DFT results

MACE-MPA-0 (machine-learned potential) predicts that Cu2CdSnSeTe3 [Cm, #8] (-3% uniaxial strain along [100]) has an atomic volume of 29.4 Å³ per atom. HSE06 predicts that Tl2MgCl2I2 [I4/mmm] (at 1.5 GPa) has an atomic volume of 30.6 Å³ per atom.